DFT results

Within r²SCAN, Mn2Rh3Bi (space group P-3m1) is found to have a mean atomic volume of 16 A^3/atom.

Within r²SCAN, Ba2Nb2O5N (space group Cmcm) is found to have a modulus of rigidity (G) of 72 GPa and an E-modulus of 184 GPa.

Within r2SCAN+rVV10, Cs3Ca2Br2Cl5 (space group I4/mmm) is found to have a modulus of rigidity (G) of 10 GPa and an E-modulus of 26 GPa.

Within r²SCAN, As2O5 (space group P2_1/c) is found to have a D_calc of 4.78 g cm⁻³, a signed distance to the hull of all other phases (positive above) of 60 meV atom⁻¹ and an E_coh per atom of 4.00 eV per atom. Experiment gives As2O5 (P212121) a cohesive energy of 4.32 eV per atom. Experiment gives As2O5 (amorphous) a density of 4.32 g/cm³ (298 K).

Within RPBE, the (100) surface of rock-salt HfN (space group Fm-3m) (slab: large) is found to have an E_ads(H) from RPBE of -0.41 eV.

Ti9Pt7N2 (space group Pm-3m) was studied in r²SCAN (remark: the magnetic order is undecided), where its largest atomic magnetic moment equals 0.38 Bohr magnetons, its magnetization equals 0.00 T, its magnitude of the spin polarization at the Fermi level equals 0.00 % and its energy of the lowest non-ferromagnetic order relative to the ferromagnetic state equals -1 meV per magnetic atom.

Within r²SCAN, Ni3Ga2Al (space group P-6m2) is found to have a bulk modulus of 146 GPa.

Tc3Co (space group Pmm2) was studied in r²SCAN, where its theoretical bandgap equals 0.0 eV.

A neutral nickel monovacancy (VNi) in ZrNiGe half-Heusler (under nickel-rich conditions) was studied in r²SCAN, where its energy of formation equals 1.4 eV.

The (311) surface plane of PtTlBi (space group F-43m) was studied in r2SCAN+rVV10, where its γ_surf equals 0.7 J m-2.

Be12BC7 (space group R-3) was studied in r²SCAN, where its net magnetization equals 0.0 μB/atom.

CdAu2O4 (space group Fddd) was studied in r²SCAN, where its E_form equals -0.4 eV per atom.

Within r²SCAN, MgFe2Rh4Hg2H (space group I4/mmm) (face: (0 0 1)) is found to have a relative area of the {001} form in the equilibrium morphology of 65 %.

Within r2SCAN+rVV10, CdBe4Te5 (space group P-4m2) is found to have a mean atomic volume of 25 A^3/atom.

Within r2SCAN+rVV10, Cs2SrB3CN2 (space group C2) is found to have a mean atomic volume of 27 A^3/atom.

Within r²SCAN, the (0001) surface plane of Hf2N (space group P-3m1) is found to have a work function Φ of 4.7 eV.